Calculations on a bilayer of α-In2Se3-type Ga2Se3 (fourfold side up) on α-In2Se3-type Ga2Se3 (fourfold side down) midway between AbBcA BcAaB and AbBcA CaBbC stacking (stacking listed bottom to top, anions in uppercase) with DFT (LDA) (remark: not checked against measurements) yield an energy relative to AbBcA BcAaB stacking of 27.50 meV per unit cell and an interlayer separation measured between the facing planes of atoms of 3.124 angstrom.
Calculations on a bilayer of α-In2Se3-type Ga2S3 (fourfold side up) on α-In2Se3-type Ga2S3 (fourfold side down) in AbBcA CaBbC stacking (stacking listed bottom to top, anions in uppercase) with rev-vdW-DF2 (remark: not checked against measurements; sensitive to the choice of valence shells) yield an energy relative to AbBcA BcAaB stacking of 9.72 meV per unit cell and an interlayer separation measured between the facing planes of atoms of 3.111 angstrom.
Calculations on a bilayer of α-In2Se3-type In2S3 (fourfold side up) on α-In2Se3-type In2S3 (fourfold side down) in AbBcA CaBbC stacking (sites lettered from the bottom, anions in capitals) with HSE06-D3(BJ) on r2SCAN+rVV10 geometries (remark: not checked against measurements; sensitive to the layer spacing, which this method didn't relax) yield an energy relative to AbBcA BcAaB stacking of 4.28 meV per unit cell.